compound & space group & system & method & remark & result \\
\hline
clean (110) surface of molybdenum & - & MoO2Cl2 adsorbed on a full inhibitor layer of acetic acid (bound by AcOH → C2H3O* + O* + ½ H2; 3.9 per nm²), 1.54 nm² surface unit cell & r²SCAN+rVV10 & not checked against measurements & molecular adsorption energy (negative if bound) -2.13 eV \\
α-quartz SiO2 & P3221 & Au on Si's site, net spin 1 μB at charge 0 and 0 μB at charge -1 & DFT-r2SCAN & - & mass-weighted displacement ΔQ between the charge states (0/-1) 2.36 amu^½ Å; largest displacement of an atom between the charge states (0/-1) 0.17 Å \\
electron-induced fragmentation of gas-phase LiBr into Br⁺, a neutral lithium atom and 2 outgoing electrons & - & - & ωB97M-V//ωB97X-D3(BJ) & not checked against measurements & thermochemical threshold energy at 0 K 15.89 eV \\
low-density amorphous InGaZnO4 (5.24 g/cm³) & - & In atom (bonded to 4 O at 2.01 to 2.11 Å), pristine, quenched model 4 & DFT-r2SCAN & such values missed their lab check, which had only other elements; a learned potential made the glass; the sign means little, as η is near 1 & quadrupole coupling C_Q of ¹¹⁵In 289 MHz; field-gradient asymmetry η 0.93 \\
splitting of the Si–O linkage of SiF3-OSi(NH2)3 (a molecular model of silicon oxynitride) by HF acting with the H3O⁺ cation in aqueous media & - & associative mechanism, 3 additional explicit waters, preformed etchant complex at 1 mol/L & LC-ωPBE-D3(BJ)/SMD//B3LYP-D4 & this method missed its lab check; in ωB97M-V/SMD it lies below a neighboring minimum, so is no barrier from that side & Gibbs energy of the third transition state relative to the separated reactants (H transfer, 25 °C) -52.4 kJ/mol \\
beta-Si3N4 & - & lithium at an interstitial site, charge state +1, free-carrier scattering neglected, directionally averaged & HSE06 (partly with r²SCAN force constants) + T-matrix and Boltzmann transport & the same calculation in r2SCAN missed its lab check on dopants that give free carriers; the defect's scattering is probably a little low; this method makes the pure crystal's conductivity far too high; rough, as an atom is too loosely held to be harmonic & lattice thermal conductivity at 300 K (1e17 defects/cm³) 204 W/(m K); lattice thermal conductivity at 300 K (1e18 defects/cm³) 204 W/(m K); lattice thermal conductivity at 300 K (1e19 defects/cm³) 200 W/(m K); lattice thermal conductivity at 300 K (1e20 defects/cm³) 175 W/(m K); lattice thermal conductivity at 300 K (1e21 defects/cm³) 104 W/(m K) \\
diamond cubic Si & - & substitutional tin adjacent to iron at an interstitial site, charge +1, spin 3/2, about C2v symmetry, nucleus: Fe with 9 Si at 2.42 to 2.79 Å and 1 Sn at 2.76 Å, part of the defect and with the most spin & DD-PBE0 on HSE06 geometries & - & net spin on the atom (in its Voronoi cell) 2.526 electrons \\
clean (0001) surface of ruthenium & - & reaction Ru(tmm)(CO)3 → C7H5O3Ru* + H* (by C-H scission; Ru(tmm)(CO)3 = tricarbonyl(trimethylenemethane)ruthenium) at a full inhibitor layer of butanethiol (bound by BuSH → C4H9S* + ½ H2; 5.7 per nm²), less one molecule per cell,, 1.57 nm² surface unit cell & optB88-vdW//r²SCAN+rVV10 & not checked against measurements & reaction energy (from the separated reactants to the adsorbed products) -0.02 eV \\
aqueous [Cu(C10H12N2O8)]²⁻ & - & distorted octahedral, doublet, ligand bound by 2 amine N and 4 carboxyl O; ligand, in any protonation state: ethylenediaminetetraacetate & B3LYP-D4/C-PCM with no outer waters & - & shortest bond length from Cu to the ligand's carboxyl O 1.963 Å; longest bond length from Cu to the ligand's carboxyl O 2.156 Å; bond length from Cu to the ligand's amine N 2.273 Å \\
Sn on Se's site in free-standing monolayer SnSe (puckered) & - & - & r²SCAN+rVV10 & one charge is never the lowest in HSE06 (negative U); such values missed their lab check & transition level above valence band (+1/0) 0.19 eV; transition level below conduction band (+1/0) 1.20 eV; transition level relative to the vacuum level (+1/0) -4.46 eV \\
monoclinic HfO2 & P21/c & vacancy of Hf next to a vacancy of O, charge -2, on the O site with 3 Hf at 2.04 to 2.14 Å, atom: O with 2 Hf at 1.93 to 2.00 Å, 2.1 Å from the defect & HSE06 ΔSCF on r²SCAN geometries & such values missed their lab check & core-level O 1s binding-energy shift (relative to the same site in the perfect crystal) -1.52 eV; core-level O 1s binding-energy shift (relative to the mean over O's sites in the perfect crystal) -1.78 eV \\
gaseous Nb(C2H5)F4 & - & - & ωB97X-D3(BJ) & - & dipole moment 2.14 D \\
CH3CH2CH2CH2 adsorbed on Ir(211) & - & - & rev-vdW-DF2 & - & net Bader charge on the adsorbate -0.12 e; work function change on adsorption (one adsorbate per 1.09 nm²) -0.51 eV; highest harmonic wavenumber of the adsorbate 3005 cm-1 \\
gas-phase dissociative ionization e⁻ + RhCp(CO)(CNMe) → Rh(CO)(CNMe)⁺ + Cp + 2 e⁻ & - & CNMe: methyl isocyanide & PBE0-D3(BJ)//ωB97X-D3(BJ) & not checked against measurements; a ground state's spin is unsure & thermochemical threshold energy at 0 K 10.34 eV \\
second transition state in the aqueous cleavage of the Ga-N bond of Ga(OH)2(H2O)-NHGa(OH)2(H2O) (a cluster model of GaN) by H2O2 (keeping its O-O bond) & - & 3 further explicit waters, etchant at 1 mol/L, a path on which the metal first binds the new group; at this point: Ga-N breaks & ωB97M-V/SMD//B3LYP-D4 & - & Ga-N Wiberg bond order (bond to the leaving group) 0.11; intrinsic atomic orbital charge on the central Ga 1.34 e; intrinsic atomic orbital charge on the leaving N -0.99 e \\
gaseous Cu(acac)(OH2) & - & name: (acetylacetonato)(aqua)copper & ωB97M-V//ωB97X-D3(BJ) & - & Cu 3d share of the orbital emptied by vertical ionization 55 %; O 2p share of the orbital emptied by vertical ionization 31 %; Cu 4s share of the orbital emptied by vertical ionization 6 %; C 2p share of the orbital emptied by vertical ionization 5 %; root-mean-square radius of the orbital emptied by vertical ionization 1.6 Å \\
amorphous form of Ga2O3 & - & O atom (of those within 4 Å) whose 1s level changes most at an O vacancy holding two H (charge 0) & DFT-r2SCAN & such values missed their lab check; a learned potential made the glass & size of the quadrupole coupling C_Q of ¹⁷O (mean over 4 sites) 5.75 MHz; size of the quadrupole coupling C_Q of ¹⁷O (lowest of 4 sites) 5.13 MHz; size of the quadrupole coupling C_Q of ¹⁷O (highest of 4 sites) 6.49 MHz; scatter (1σ) of the size of the quadrupole coupling C_Q of ¹⁷O (over 4 sites) 0.58 MHz \\
(111) IrAl surface & Pm-3m & outer planes as cut: Ir/Al/Ir/Al at depths of 0.0/0.9/1.7/2.6 Å & optB88-vdW//rev-vdW-DF2 & not checked against measurements & surface energy (at mid-range chemical potentials) 2.74 J/m² \\
single Ti atom on Se-deficient freestanding monolayer 1H-WSe2, two neighbouring Se atoms removed from the top surface & - & transition state for permeation through the layer & r²SCAN+rVV10 & the top is a crossing of two electronic states & height above the sheet's mid-plane -2.37 Å; Bader charge of Ti 1.25 e; Hirshfeld moment of Ti 0.10 μB; net spin moment 0 μB; shortest Ti-Se distance 2.33 Å; shortest Ti-W distance 2.58 Å \\
single Ag adatom on 4H-SiC(0001), with one H on each top Si atom & - & unreacted on the surface & DFT-PBEsol & the same calculation in r2SCAN+rVV10 missed its lab check & binding energy against the free atom (positive if bound) 0.40 eV \\
InAl7N8 & Cm & substitutional chromium on the indium site, atomically ordered alloy & r²SCAN with HSE06 band edges & less sure for a partly filled d or f shell; a charge may not be stable; an unsure finite-size correction; the host's gap may be too narrow; this method missed its lab check & transition level above valence band (+3/+2) 0.16 eV; transition level below conduction band (+3/+2) 4.37 eV \\
Si3Ge (space group P-4m2) in which In replaces 0.694% of the Si atoms (2.5×10²⁰ cm⁻³) & - & ordered alloy, periodic array of neutral dopants, site beside 2 Si and 2 Ge, at the undoped r2SCAN lattice, site symmetry mm2, no spin-orbit coupling & TASK on r²SCAN geometries & the same calculation in HSE06 missed its lab check; another form is close in energy, and other methods may prefer it & optical effective mass of the holes 0.303 m_e; unscreened plasma energy 1.07 eV \\
isolated Ir adatom on Cu(110) under 3% biaxial compressive strain & - & - & transition-state theory on r²SCAN+rVV10 & not checked against measurements; the adatom is metastable, as it's lower once it enters or rearranges the surface; the adatom is partly embedded, or the surface buckles under it; the prefactor is assumed, and may be tenfold off; only a scale, as the barrier is under 3 kT & rate per path of exchange with a surface atom (25 °C) 8.8e+11 s⁻¹; rate per path of exchange with a surface atom (100 °C) 1.2e+12 s⁻¹; rate per path of exchange with a surface atom (250 °C) 1.9e+12 s⁻¹; rate per path of exchange with a surface atom (400 °C) 2.3e+12 s⁻¹ \\
SiH2Cl2/Ge(100) adsorption system, bare p(2×2) substrate with buckled dimers & - & intact molecule, surface coverage 0.78 nm^-2 & RPA+rSE@PBEsol//r²SCAN+rVV10 & not checked against measurements; at best metastable, as a reacted form is lower in r2SCAN+rVV10 & adsorption energy (negative if bound) -0.42 eV \\
amorphous InGaZnO_x (In/Ga/Zn molar ratio 1/1/4) & - & O atom (neighbours Zn at 2.01 Å (which has 4 O), Zn at 2.03 Å (4 O), Zn at 2.03 Å (4 O), Zn at 2.04 Å (4 O); 1.97 Å from the defect) at an O vacancy (charge +1; the missing O was bonded to 4 Zn; nearest metals Zn at 1.8 Å, Zn at 1.9 Å, Zn at 2.0 Å, Zn at 3.0 Å and Zn at 3.3 Å) & HSE06 on r²SCAN geometries & not checked against measurements; a learned potential made the glass; it may ionize in a larger cell; this form is never the stable one in HSE06 & isotropic ¹⁷O hyperfine coupling -58.7 MHz; principal ¹⁷O hyperfine value (smallest in size) -54.4 MHz; principal ¹⁷O hyperfine value (middle in size) -54.4 MHz; principal ¹⁷O hyperfine value (largest in size) -67.2 MHz \\
gas-phase ion-pair formation e⁻ + AlMeEt → AlMe⁺ + C2H5⁻ + e⁻ & - & - & B2GP-PLYP-D3(BJ)//ωB97X-D3(BJ) & not checked against measurements & thermochemical threshold energy at 0 K 9.64 eV \\
Al(N(CH3)2)3I* → Al(N(CH3)2)3* + I* on the Al-terminated θ-CuAl2(001) surface & - & - & optB88-vdW//rev-vdW-DF2 & the same calculation in rev-vdW-DF2 missed its lab check & activation barrier from the adsorbed reactant 0.83 eV \\
clean GaAs(001)-β2(2×4) & - & reaction CBr4(g) → CBr3* + Br* (dissociative adsorption; CBr3 goes to the As atom and Br to the Ga atom) at a threefold atom at the trench's edge and the dimer atom that it bears (bare Ga and bare As), surface cell area 2.55 nm² & r²SCAN+rVV10 & - & length of the new C-As bond in the product 2.00 Å; length of the new Br-Ga bond in the product 2.33 Å \\
Si2Cl6 adsorbed on bare α-Al2O3(0001) & - & coverage 0.73 per nm², reacted: split into Si2Cl5 (on Al and O) and Cl (on Al), 2 Si-Cl bonds opened and 1 Si-Cl bond formed & RPBE-D3//r²SCAN+rVV10 & not checked against measurements; other products may be lower & reactive adsorption energy from the gas (negative if exothermic) -2.81 eV \\
the gas-phase reaction RuO4 → RuO2 + O2 & - & - & r²SCAN-D4//PBE0-D3(BJ) & not checked against measurements; the program warned about an electronic state & reaction enthalpy at 298 K 399.5 kJ/mol \\
monoclinic ZrO2 & - & silicon–vacancy pair moving on the zirconium sublattice, path: the lowest for long-range travel within one plane, charge -4 & DFT-PBEsol & a rival form or path lies close; not checked against measurements & lowest principal value of the saddle's elastic dipole less the ground state's orientation average (positive if it expands the crystal) -30.2 eV; middle principal value of the saddle's elastic dipole less the ground state's orientation average (positive if it expands the crystal) -18.0 eV; highest principal value of the saddle's elastic dipole less the ground state's orientation average (positive if it expands the crystal) -0.8 eV \\
pair of neutral Fe and Mo atoms in vacuum & - & b = 0 trajectory on the lowest electronic state found, as a function of relative translational energy & scalar-relativistic MP2 & not checked against measurements; far from CCSD(T), as second order isn't enough & distance of closest approach (at 1 eV) 1.851 Å \\